- BiGdO4 (P2_1/c), Mössbauer signal from 155Gd nuclei: r²SCAN isomer shift against a source in SmPd3 (Gd) 0.53 mm/s, quadrupole coupling (Gd) 4.70 mm/s, field gradient Vzz (Gd) 10.7 ×10²¹ V/m², field gradient's asymmetry (Gd) 0.66
- GdBiO3 (R-3), 155Gd Mössbauer spectrum: r²SCAN isomer shift against a source in SmPd3 (Gd) 0.49 mm/s, quadrupole coupling (Gd) 3.07 mm/s, field gradient Vzz (Gd) 6.98 ×10²¹ V/m², field gradient's asymmetry (Gd) 0.00